Simulation summary

zinc blende GaP (space group F-43m, No. 216), gold incorporated on the gallium sublattice, charge -1, spin 1/2, about Cs symmetry, nucleus: P with 4 Ga at 2.36 to 2.38 Å, 3.85 Å from the atom with the most spin, mean of 2 alike / PBEsol on HSE06 geometries (remark: the isotropic part lacks core polarization; in a test radical the isotropic part was over 25% off the all-electron value) / isotropic ³¹P hyperfine coupling a 34.0 MHz / axial ³¹P hyperfine coupling b (A∥ = a + 2b) 13.6 MHz
zircon (ZrSiO4), phosphorus-phosphorus pair (P_Si–P_Si), charge +1, spin 1/2, about Cs symmetry, nucleus: P with 4 O at 1.52 to 1.55 Å, part of the defect, 3.7 Å from the atom with the most spin / PBEsol on HSE06 geometries (remark: this charge is never the stable one; the isotropic part lacks core polarization; in a test radical the isotropic part was over 25% off the all-electron value) / isotropic ³¹P hyperfine coupling a 4.26 MHz / axial ³¹P hyperfine coupling b (A∥ = a + 2b) 4.50 MHz